Calculated properties

We ran DFT (r2SCAN) on an O atom (bonded to 3 Ga; 2.82 Å from the defect) at an O vacancy (charge +2; the missing O was bonded to 1 In and 2 Ga; nearest metals Ga at 2.2 Å, In at 2.3 Å, Ga at 2.7 Å, Ga at 2.9 Å and Ga at 3.3 Å) in amorphous In-Ga oxide (In:Ga = 1:5) (remark: such values missed their lab check; a learned potential made the glass) and found that its C_Q (e²qQ/h) of ¹⁷O is 5.92 MHz and its quadrupolar asymmetry parameter ηQ is 0.13.
We ran LAK on r²SCAN geometries on an O atom (of a hydroxyl; neighbours Ga at 1.88 Å (which has 5 O), In at 2.59 Å (6 O); H at 0.968 Å; 0.97 Å from the defect) at interstitial H (charge +1; as a hydroxyl; nearest metals Ga at 2.4 Å, Zn at 2.6 Å, In at 3.0 Å, Ga at 3.1 Å and Zn at 3.3 Å) in amorphous In-Ga-Zn-O (In:Ga:Zn = 1:3:2) (remark: such values missed their lab check; a learned potential made the glass; the sign means little, as η is near 1) and found that its C_Q (e²qQ/h) of ¹⁷O is 7.08 MHz and its quadrupolar asymmetry parameter ηQ is 0.95.
We ran DFT (r2SCAN) on an O atom (neighbours Ga at 1.84 Å (which has 4 O), Zn at 1.90 Å (4 O), In at 2.05 Å (3 O); 2.58 Å from the defect) at an O vacancy holding one H (charge -1; as H on metal; the missing O was bonded to 3 In; nearest metals In at 1.8 Å, In at 2.3 Å, In at 2.5 Å, Zn at 2.9 Å and Ga at 3.0 Å) in amorphous In-Ga-Zn-O (In:Ga:Zn = 2:3:1) (remark: such values missed their lab check; a learned potential made the glass; metals trap two of the electrons, and in HSE06 such forms are almost never as stable as charge +1) and found that its C_Q (e²qQ/h) of ¹⁷O is 4.63 MHz and its quadrupolar asymmetry parameter ηQ is 0.48.
When an O atom (bonded to 5 Zn at 1.96 to 2.21 Å) in amorphous oxide of In and Zn in the atomic ratio 1:3 (undefected host, quenched structure no. 5) is calculated with r²SCAN with semicore states (remark: such values missed their lab check; a learned potential made the glass), the C_Q (e²qQ/h) of ¹⁷O is 2.03 MHz.
We ran LAK on r²SCAN geometries on an O atom (bonded to 1 In, 1 Ga and 2 Zn at 1.79 to 2.39 Å) in amorphous In-Ga-Zn oxide (In:Ga:Zn = 1:1:2) (defect-free, quenched sample 7) (remark: such values missed their lab check; a learned potential made the glass) and found that its C_Q (e²qQ/h) of ¹⁷O is 2.91 MHz.
We ran HSE06 on r²SCAN geometries on an O atom (bonded to 3 Ga; 2.68 Å from the defect) at an O vacancy holding one H (charge +1; as H on metal; the missing O was bonded to 2 Ga and 1 Zn; nearest metals Zn at 1.7 Å, Ga at 1.8 Å, Ga at 3.1 Å, Ga at 3.3 Å and Ga at 3.3 Å) in amorphous oxide of Ga and Zn in the atomic ratio 2:1 (remark: such values missed their lab check; a learned potential made the glass) and found that its C_Q (e²qQ/h) of ¹⁷O is 6.49 MHz.
When an O atom (bonded to 2 In and 2 Zn at 1.97 to 2.25 Å) (the higher in coupling of 2 such) in amorphous oxide of In and Zn in the atomic ratio 1:2 (undefected host, quenched structure no. 4) is calculated with r²SCAN with semicore states (remark: such values missed their lab check; a learned potential made the glass), the C_Q (e²qQ/h) of ¹⁷O is -3.15 MHz.
When an O atom (neighbours Ga at 1.88 Å (which has 4 O), Ga at 1.98 Å (4 O), Zn at 2.10 Å (4 O), In at 2.18 Å (5 O); 2.41 Å from the defect) at an O vacancy holding one H (charge +1; as H on metal; the missing O was bonded to 2 In, 1 Ga and 1 Zn; nearest metals Ga at 1.6 Å, Zn at 2.1 Å, In at 2.4 Å, In at 2.5 Å and Ga at 3.2 Å) in amorphous In-Ga-Zn oxide (In:Ga:Zn = 4:1:1) is calculated with LAK on r²SCAN geometries (remark: such values missed their lab check; a learned potential made the glass), the C_Q (e²qQ/h) of ¹⁷O is 1.74 MHz and the quadrupolar asymmetry parameter ηQ is 0.51.
We ran HSE06 on r²SCAN geometries on an O atom (bonded to 2 Ga and 1 Zn; 3.29 Å from the defect) at interstitial H (charge +1; as a hydroxyl; nearest metals Ga at 2.4 Å, Ga at 2.4 Å, Ga at 2.6 Å, Zn at 2.7 Å and Zn at 3.1 Å) in amorphous Ga-Zn oxide (Ga:Zn = 5:1) (remark: such values missed their lab check; a learned potential made the glass) and found that its C_Q (e²qQ/h) of ¹⁷O is 4.61 MHz.
We ran DFT (r2SCAN) on an O atom (bonded to 4 In; 3.77 Å from the defect) at interstitial H (charge -1; as H on metal; nearest metals In at 1.9 Å, In at 2.0 Å, In at 2.8 Å, In at 3.0 Å and In at 3.3 Å) in In2O3 with an amorphous structure (remark: such values missed their lab check; a learned potential made the glass; usually not the lowest form at this charge) and found that its C_Q (e²qQ/h) of ¹⁷O is 1.99 MHz and its quadrupolar asymmetry parameter ηQ is 0.61.
We ran r²SCAN with semicore states on an O atom (bonded to 1 In and 2 Ga at 1.88 to 2.26 Å) (the higher in coupling of 2 such) in amorphous In-Ga oxide (In:Ga = 1:1) (defect-free, quenched sample 5) (remark: such values missed their lab check; a learned potential made the glass) and found that its C_Q (e²qQ/h) of ¹⁷O is 5.17 MHz.
When an O atom (bonded to 1 In and 2 Ga at 1.85 to 2.14 Å) in amorphous In-Ga-Zn oxide (In:Ga:Zn = 1:4:1) (defect-free, quenched sample 5) is calculated with r²SCAN with semicore states (remark: such values missed their lab check; a learned potential made the glass), the C_Q (e²qQ/h) of ¹⁷O is 5.75 MHz.
When an O atom (bonded to 2 Ga and 1 Zn; to 1 Ga and 2 Zn without the defect; 2.63 Å from the defect) at an O vacancy holding one H (charge -1; as H on metal; the missing O was bonded to 1 Ga and 2 Zn; nearest metals Zn at 1.4 Å, Ga at 1.6 Å, Zn at 2.3 Å, Zn at 3.2 Å and Zn at 3.3 Å) in amorphous Ga-Zn oxide (Ga:Zn = 1:2) is calculated with DFT (r2SCAN) (remark: such values missed their lab check; a learned potential made the glass; metals trap two of the electrons, and in HSE06 such forms are almost never as stable as charge +1), the C_Q (e²qQ/h) of ¹⁷O is 4.45 MHz and the quadrupolar asymmetry parameter ηQ is 0.53.
When an O atom (bonded to 2 In and 1 Ga; 2.45 Å from the defect) at an O vacancy holding two H (charge +2; as one H on metal and a hydroxyl; the missing O was bonded to 4 In; nearest metals In at 2.1 Å, In at 2.2 Å, In at 2.5 Å, In at 2.6 Å and Ga at 3.6 Å) in amorphous In-Ga oxide (In:Ga = 2:1) is calculated with LAK on r²SCAN geometries (remark: such values missed their lab check; a learned potential made the glass), the C_Q (e²qQ/h) of ¹⁷O is 3.87 MHz.
We ran DFT (r2SCAN) on an O atom (bonded to 1 Ga and 3 Zn; 2.63 Å from the defect) at an O vacancy holding one H (charge +1; as H on metal; the missing O was bonded to 1 Ga and 3 Zn; nearest metals Zn at 1.9 Å, Zn at 1.9 Å, Ga at 2.0 Å, Zn at 2.4 Å and Zn at 3.7 Å) in amorphous oxide of Ga and Zn in the atomic ratio 1:1 (remark: such values missed their lab check; a learned potential made the glass) and found that its C_Q (e²qQ/h) of ¹⁷O is -1.60 MHz and its quadrupolar asymmetry parameter ηQ is 0.81.
When an O atom (bonded to 3 In and 1 Zn at 1.99 to 2.22 Å) in amorphous oxide of In and Zn in the atomic ratio 1:1 (undefected host, quenched structure no. 7) is calculated with LAK on r²SCAN geometries (remark: such values missed their lab check; a learned potential made the glass), the C_Q (e²qQ/h) of ¹⁷O is -1.91 MHz.
We ran HSE06 on r²SCAN geometries on an O atom (bonded to 3 Ga; 2.90 Å from the defect) at interstitial H (charge -1; as H on metal; nearest metals Ga at 1.6 Å, Ga at 2.0 Å, Ga at 3.1 Å, Ga at 3.6 Å and Ga at 3.6 Å) in Ga2O3 with an amorphous structure (remark: such values missed their lab check; a learned potential made the glass; usually not the lowest form at this charge) and found that its C_Q (e²qQ/h) of ¹⁷O is 6.18 MHz.
When an O atom (bonded to 2 In and 1 Zn; 3.43 Å from the defect) at an O vacancy holding two H (charge +2; as one H on metal and a hydroxyl; the missing O was bonded to 1 In and 2 Ga; nearest metals Ga at 1.9 Å, Ga at 2.2 Å, In at 2.8 Å, In at 3.4 Å and In at 3.5 Å) in amorphous In-Ga-Zn oxide (In:Ga:Zn = 3:1:1) is calculated with DFT (r2SCAN) (remark: such values missed their lab check; a learned potential made the glass), the C_Q (e²qQ/h) of ¹⁷O is 5.04 MHz and the quadrupolar asymmetry parameter ηQ is 0.04.
When an O atom (bonded to 1 In and 2 Ga; 2.69 Å from the defect) at interstitial H (charge -1; as a hydroxyl; nearest metals Ga at 2.4 Å, Ga at 2.5 Å, Zn at 2.5 Å, In at 2.7 Å and In at 2.7 Å) in amorphous In-Ga-Zn-O (In:Ga:Zn = 3:2:1) is calculated with LAK on r²SCAN geometries (remark: such values missed their lab check; a learned potential made the glass; it may ionize in a larger cell; metals trap two of the electrons, and in HSE06 such forms are almost never as stable as charge +1), the C_Q (e²qQ/h) of ¹⁷O is 5.53 MHz.
We ran LAK on r²SCAN geometries on an O atom (bonded to 3 In; to 2 In and 1 Zn without the defect; 1.90 Å from the defect) at an O vacancy (charge +2; the missing O was bonded to 3 In; nearest metals In at 2.0 Å, In at 2.0 Å, In at 2.2 Å, In at 3.4 Å and In at 3.4 Å) in amorphous oxide of In and Zn in the atomic ratio 2:1 (remark: such values missed their lab check; a learned potential made the glass) and found that its C_Q (e²qQ/h) of ¹⁷O is 5.46 MHz.
We ran r²SCAN with semicore states on an O atom (bonded to 2 Ga and 1 Zn at 1.85 to 2.04 Å) in amorphous InGaZnO4 generated with a cooling rate of 3 K/ps (undefected host, quenched structure no. 6) (remark: such values missed their lab check; a learned potential made the glass) and found that its C_Q (e²qQ/h) of ¹⁷O is 4.62 MHz.
We ran r²SCAN with semicore states on an O atom (bonded to 2 In and 2 Zn at 1.98 to 2.16 Å) in amorphous In-Zn oxide (In:Zn = 1:5) (defect-free, quenched sample 6) (remark: such values missed their lab check; a learned potential made the glass) and found that its C_Q (e²qQ/h) of ¹⁷O is 4.47 MHz.
When an O atom (bonded to 4 Zn; 2.83 Å from the defect) at interstitial H (charge -1; as H on metal; nearest metals Zn at 1.6 Å, Zn at 1.8 Å, Zn at 3.0 Å, Zn at 3.0 Å and Zn at 3.2 Å) in amorphous Ga-Zn oxide (Ga:Zn = 1:5) is calculated with DFT (r2SCAN) (remark: such values missed their lab check; a learned potential made the glass; usually not the lowest form at this charge), the C_Q (e²qQ/h) of ¹⁷O is -2.10 MHz and the quadrupolar asymmetry parameter ηQ is 0.76.
We ran LAK on r²SCAN geometries on an O atom (bonded to 3 In; 2.93 Å from the defect) at an O vacancy holding one H (charge -1; as H on metal; the missing O was bonded to 2 In and 1 Ga; nearest metals In at 1.6 Å, In at 2.1 Å, Ga at 2.4 Å, Zn at 3.6 Å and In at 3.9 Å) in amorphous In-Ga-Zn oxide (In:Ga:Zn = 10:1:1) (remark: such values missed their lab check; a learned potential made the glass; it may ionize in a larger cell; metals trap two of the electrons, and in HSE06 such forms are almost never as stable as charge +1) and found that its C_Q (e²qQ/h) of ¹⁷O is 5.20 MHz.
When an O atom (of a hydroxyl; neighbours Ga at 1.89 Å (which has 4 O), Zn at 2.14 Å (5 O), In at 2.27 Å (5 O); H at 1.005 and 2.28 Å; 1.0 Å from the defect) at two interstitial H from a split H2 (charge 0; as one H on metal and a hydroxyl; the metals nearest to either H are Zn at 1.7 Å, Zn at 1.8 Å, Ga at 2.3 Å, Zn at 2.5 Å and In at 2.7 Å) in amorphous In-Ga-Zn oxide (In:Ga:Zn = 1:3:6) is calculated with HSE06 on r²SCAN geometries (remark: such values missed their lab check; a learned potential made the glass; the sign means little, as η is near 1), the C_Q (e²qQ/h) of ¹⁷O is 3.97 MHz and the quadrupolar asymmetry parameter ηQ is 0.88.
We ran r²SCAN with semicore states on an O atom (bonded to 2 In and 2 Zn at 1.94 to 2.25 Å) in amorphous In-Ga-Zn-O (In:Ga:Zn = 5:1:6) (undefected host, quenched structure no. 7) (remark: such values missed their lab check; a learned potential made the glass) and found that its C_Q (e²qQ/h) of ¹⁷O is -3.29 MHz.
When an O atom (bonded to 2 In and 2 Zn; 2.58 Å from the defect) at an O vacancy holding one H (charge -1; as H on metal; the missing O was bonded to 3 In and 1 Zn; nearest metals In at 2.0 Å, In at 2.1 Å, Zn at 2.4 Å, Zn at 3.2 Å and Zn at 3.2 Å) in amorphous In-Ga-Zn-O (In:Ga:Zn = 2:1:3) is calculated with DFT (r2SCAN) (remark: such values missed their lab check; a learned potential made the glass; it may ionize in a larger cell; metals trap two of the electrons, and in HSE06 such forms are almost never as stable as charge +1; includes a lasting rearrangement of the glass), the C_Q (e²qQ/h) of ¹⁷O is -3.61 MHz and the quadrupolar asymmetry parameter ηQ is 0.56.
We ran LAK on r²SCAN geometries on an O atom (bonded to 2 In and 1 Ga at 1.80 to 2.30 Å) in amorphous oxide of In and Ga in the atomic ratio 3:1 (undefected host, quenched structure no. 5) (remark: such values missed their lab check; a learned potential made the glass) and found that its C_Q (e²qQ/h) of ¹⁷O is 3.92 MHz.
We ran HSE06 on r²SCAN geometries on an O atom (bonded to 3 In and 1 Zn; 3.01 Å from the defect) at an O vacancy (charge +2; the missing O was bonded to 2 In and 1 Zn; nearest metals Zn at 2.3 Å, In at 2.5 Å, In at 2.9 Å, Zn at 3.2 Å and In at 3.2 Å) in amorphous oxide of In and Zn in the atomic ratio 5:1 (remark: such values missed their lab check; a learned potential made the glass) and found that its C_Q (e²qQ/h) of ¹⁷O is 1.68 MHz.
When an O atom (bonded to 3 Ga; 3.12 Å from the defect) at interstitial H (charge +1; as a hydroxyl; nearest metals Ga at 2.5 Å, Ga at 2.7 Å, Ga at 2.7 Å, In at 2.7 Å and Ga at 3.3 Å) in amorphous oxide of In and Ga in the atomic ratio 1:2 is calculated with DFT (r2SCAN) (remark: such values missed their lab check; a learned potential made the glass), the C_Q (e²qQ/h) of ¹⁷O is 6.53 MHz and the quadrupolar asymmetry parameter ηQ is 0.21.
We ran DFT (r2SCAN) on an O atom (bonded to 1 In, 1 Ga and 1 Zn; 3.68 Å from the defect) at interstitial H (charge -1; as a hydroxyl; nearest metals Zn at 2.5 Å, Ga at 2.5 Å, Ga at 2.6 Å, Zn at 2.9 Å and Ga at 3.1 Å) in amorphous In-Ga-Zn oxide (In:Ga:Zn = 1:2:1) (remark: such values missed their lab check; a learned potential made the glass; it may ionize in a larger cell; metals trap two of the electrons, and in HSE06 such forms are almost never as stable as charge +1; includes a lasting rearrangement of the glass) and found that its C_Q (e²qQ/h) of ¹⁷O is 5.11 MHz and its quadrupolar asymmetry parameter ηQ is 0.39.